1. MnSiSr [P4/nmm, tetragonal]: PBEsol N(E) within ~0.2 eV of E_F 0.700 states/eV per atom, spin polarization around the Fermi energy -19.98 %, G_H 24.50 GPa, aggregate Young's modulus Y (VRH) 59.22 GPa, C11 85.88 GPa, C12 29.53 GPa
2. F10Ga2GePb [C2, monoclinic]: PBEsol ΔH_f -2.41 eV/atom
3. AsBiK2Mg2 [P4mm, tetragonal]: r2SCAN+SOC (remark: doubtful) hole effective mass m_h* harmonically averaged over directions 0.430 m₀
4. ordered MoTe1.5Se0.5, 2D form: PBEsol (remark: doubtful) valence band maximum below the vacuum level 4.87 eV
5. CoCu6 [R-3m]: MEAM (force field) cell volume per atom 11.7 Å³/atom
6. L12 Al3Dy: HISS magnetization M 1.06 μB per atom
7. Ag2AuInSc4 [R-3m, rhombohedral], neutral gold on the scandium site (Au(Sc)) (14-fold site), 32-atom cell, from the pure elements: r2SCAN E_f 0.27 eV
8. Co2MgSn [P4/mmm, tetragonal], substitutional indium on the tin site (In(Sn)), 1 in 8: PBEsol N(E) within ~0.4 eV of E_F 0.685 states/eV per atom, spin polarization around the Fermi energy -0.50 %, net spin magnetization integrated over the cell 1.118 μ_B, largest local spin magnetic moment μ_spin 0.082 μ_B
9. ordered RuGe0.25Si0.75(110) surface [P4/mmm, tetragonal], 10.4 Å film: PBEsol N(E) within ~0.2 eV of E_F 0.378 states/eV per atom
10. TlCl3 [C2/m]: r2SCAN (remark: doubtful: it includes the strain energy of another functional's geometry) ΔH_f -0.89 eV/atom; vs lab value: formation enthalpy -315 kJ/mol (monoclinic, 298 K)
11. Mg2O4Si [Fddd, orthorhombic], substitutional aluminum on the silicon site (Al(Si)), 1 in 4: r2SCAN cell length a 5.838 Å, b 9.375 Å, lattice parameter c 10.79 Å, ⟨d_NN⟩ (dopant site, 4-fold coordination) 1.743 Å, lattice volume change on a per-atom basis 1.293 %
12. AgCrSe3Sn [Cmcm, orthorhombic]: PBEsol ΔH_f -0.30 eV/atom
13. GaHf6Sb2 [P-62m, hexagonal]: r2SCAN C33 168.8 GPa, C44 76.17 GPa, polycrystalline Poisson's ratio ν (Hill average) 0.280, v_L (polycrystal) 4.226 km s⁻¹, shear sound speed (polycrystalline) 2.337 km s⁻¹, Θ_D (elastic) 280.6 K
14. ordered Ta0.5Nb2.5Ir [P-4m2, tetragonal], neutral vacant niobium site (Va(Nb)) (site 1 of 2), 32-atom cell, from the pure elements: PBEsol E_f 3.24 eV
15. Ga4S3SeTe2 [Cm, monoclinic]: PET-MAD-S 1.6 (machine-learned potential) G_H 20.96 GPa, aggregate Young's modulus Y (VRH) 50.73 GPa, maximum zone-centre phonon frequency ω_max of the modelled cell 363.3 cm^-1, alloy formation enthalpy from the I41md parent compounds Ga2Se2Te and Ga2S2Te 0.996 meV/atom, polycrystalline Poisson's ratio ν (Hill average) 0.210, v_L (polycrystal) 3.596 km s⁻¹
16. CuO3Sn [Pmma, orthorhombic]: PBEsol+SOC magnetization M 0.20 μB per atom